MgZrNi2, (010)-cut slab, approximately 10 Å thick, indexed in the ordered unit cell, with Zn on the outermost Mg sites
functional: DFT-r2SCAN
density of states within about 0.2 eV of the Fermi energy: 0.739 states/eV per atom

Fe5Si(10-10) slab (P-3m1, no. 164), 10.2 Å thin film
functional: DFT-HSE06
density of states within about 0.2 eV of the Fermi energy: 0.301 states/eV per atom
degree of spin polarisation around E_F: -15.36 %
largest single-site spin moment (m_max): 3.053 μB

CaLaS2(110) slab (P4/mmm, no. 123), 17.2 Å thin film
functional: WC
density of states within about 0.2 eV of the Fermi energy: 0.329 states/eV per atom

CrIrCo2(001) slab (Cmcm, no. 63), 6.0 Å thin film
functional: DFT-r2SCAN
remark: doubtful
density of states within about 0.2 eV of the Fermi energy: 1.065 states/eV per atom
degree of spin polarisation around E_F: -11.16 %
largest single-site spin moment (m_max): 2.479 μB

FeIr2Ni (I-4m2), (100) surface, 7.3 Å film
functional: DFT (LDA)
density of states within about 0.2 eV of the Fermi energy: 1.307 states/eV per atom
degree of spin polarisation around E_F: -12.92 %
largest single-site spin moment (m_max): 2.960 μB

ScPd2Ga (Fm-3m, no. 225)
functional: LDA (VWN)
density of states within about 0.2 eV of the Fermi energy: 0.494 states/eV per atom
Fermi velocity averaged over the Fermi surface: 6.215 10⁵ m/s

MnCo2(001) slab (Cmcm, no. 63), 3.9 Å thin film
functional: DFT-PBEsol
density of states within about 0.2 eV of the Fermi energy: 1.421 states/eV per atom
degree of spin polarisation around E_F: 11.83 %
largest single-site spin moment (m_max): 1.156 μB

Ti3MoCo2Si3(010) slab (Amm2, no. 38), 16.1 Å thin film
functional: r²SCAN+rVV10
density of states within about 0.2 eV of the Fermi energy: 0.660 states/eV per atom